Simulation summary

MACE-MPA-0 (machine-learned potential) predicts that a (100)-oriented surface of tetragonal intermetallic BaGaAl (P4/nmm) (4.4 Å thick film) has a specific surface energy of 0.54 J m⁻².
HSE06 gives the (010) surface of MgHgSe2 (Cm) (4.3 Å film) a computed band-gap energy of 2.81 eV.